We ran SevenNet-0 (machine-learned potential) on Zr2TlN (P63/mmc) (remark: without LO-TO splitting) and found that its highest zone-center phonon is 403 cm⁻¹.
We ran PET-OMat-S+D3(BJ) (machine-learned potential) on MgAgScSe3 (Cm) (remark: without LO-TO splitting) and found that its highest zone-center phonon is 296 cm⁻¹.
We ran DFT-PBEsol on Hf3Co4Ge4 (Immm) (remark: without LO-TO splitting) and found that its highest zone-center phonon is 312 cm⁻¹.
When Ta2Ag2C (R-3m, rhombohedral) is calculated with DFT-HSE06 (remark: without LO-TO splitting), the highest zone-center phonon is 703 cm⁻¹.